Computed values

Formula; Symmetry; Functional; Result
Cu4ZnSi; Cmcm; r²SCAN; computed energy gap 0.00 eV
C13H19AlCl2N2; C2/c; r2SCAN+rVV10; V/N 10.3 Å3/atom